Computed values

When TaVO4 [No. 65] is calculated with r2SCAN+U, the D_calc is 7.36 g/cm^3 and the E_compound − E_competing phases is 39 meV/atom. We ran HSE06 hybrid DFT on HgCd3Sb3As2P3 [No. 4] and found that its cell volume per atom is 29.0 Å3/atom. When Ca3Mn2P4 [No. 12] is calculated with r2SCAN meta-GGA, the cell volume per atom is 20.6 Å3/atom. When NaAg3Si2O6 [No. 29] (temperature: 300) is calculated with Boltzmann equation in r2SCAN+rVV10, the mean κ_lat at room temperature obtained by solving the phonon Boltzmann equation with r2SCAN force constants is 1.12 W/m-K, the lattice thermal conductivity along the least conductive direction at room temperature (BTE, r2SCAN) is 0.84 W/m-K, the lattice thermal conductivity anisotropy ratio κ_max/κ_min at room temperature (BTE, r2SCAN) is 1.85, the mean phonon Γ/ω (r2SCAN+vdW, 300 K) is 5.0 % and the proportion of κ_lat due to interband phonon tunnelling at room temperature (r2SCAN with vdW interactions) is 50 %. We ran r2SCAN+rVV10 on Cs7NaPb8 [No. 205] and found that its ΔHf is -0.39 eV atom⁻¹. When digallium pentatelluride (Ga2Te5) [No. 58] is calculated with strained cells' levels (r2SCAN, without spin-orbit coupling), the hole deformation potential is 1.8 eV. We ran HSE06 hybrid DFT on Na2BaGa2O2N2 [No. 84] (temperature: 300) and found that its phonon thermal conductivity along c at room temperature from Boltzmann transport calculations with the HSE06 hybrid functional is 9.95 W/m-K. We ran r2SCAN meta-GGA on AgZn3 [Pm-3m] and found that its bulk modulus is 98 GPa. When B4As3P [No. 215] is calculated with HSE06 hybrid DFT, the cell volume per atom is 13.1 Å3/atom. When Li5NbO5 [No. 12] is calculated with Boltzmann equation in the hybrid HSE06, the wave-like tunneling fraction of κL at room temperature from the Boltzmann transport equation with HSE06 is 23.32 %, the max/min LTC anisotropy at room temperature (DFT-HSE06 + BTE) is 2.32, the smallest eigenvalue of κ_lat (HSE06, phonon BTE, T = 300 K) is 2.31 W/m-K, the mean frequency-normalised phonon linewidth at room temperature from HSE06 Boltzmann transport is 6.71 %, the mean phonon thermal conductivity at room temperature from Boltzmann transport with the HSE06 hybrid functional is 3.41 W/m-K and the directionally averaged HSE06 κL at room temperature with 20 nm grains is 2.5 W/m-K. When TlAlTe2 [I4/mcm] is calculated with r2SCAN meta-GGA, the shear modulus of elasticity is 15 GPa and the Young's modulus is 37 GPa. We ran rev-vdW-DF2 on ZnHf2N2S2 [No. 166] and found that its cell volume per atom is 14.8 Å3/atom. When Na2N [No. 139] is calculated with rev-vdW-DF2, the ΔHf is -0.04 eV atom⁻¹. We ran r2SCAN+U on Y4Cr2NbSbO14 [No. 17] (remark: the magnetic order is undecided) and found that its largest atomic magnetic moment is 2.45 μ_B, its μ0M is 0.26 T and its energetic preference for ferromagnetism over the lowest-lying alternative ordering is -1 meV per magnetic atom. When copper aluminum dioxide (CuAlO2) [No. 33] is calculated with HSE06 hybrid DFT, the computed band gap Eg is 2.15 eV. We ran DD-r2SCANH with spin-orbit coupling on c-Zr3N4 [I-43d] and found that its computed band gap Eg is 1.49 eV. When it is measured, the band gap is 1.6 eV (cubic (c-Zr3N4)).